{"compound": "Ga2NAs", "space_group": "Cm", "system": "-1% biaxial strain in the (001) plane", "method": "r²SCAN", "atomic volume [Å3/atom]": 16.3}